First-principles data

compound	space group	method	remark	bulk modulus [GPa]
Sr₂CuAgAl₄Si₂	C2	PBEsol	doubtful: it relaxed to a cell whose proportions differ from the given one's by over 8%	73